Simulation summary

Nb5Se4 in I4/m, neutral Nb interstitial, 27-atom cell by PBEsol => displacement d_max of the most displaced host atom 0.265 Å
tetragonal lanthanum carbide in I4/mmm, No. 139, neutral interstitial oxygen atom, calculated in a cell of 24 atoms by PBE => displacement d_max of the most displaced host atom 0.329 Å